Calculated properties

We ran PBE on potassium hexabromoselenate(IV) in Fm-3m, #225 (+1% uniaxial strain along [111]) and found that its elastic strain energy is 0.080 meV per atom and its σ (uniaxial, tension positive) is 0.160 GPa.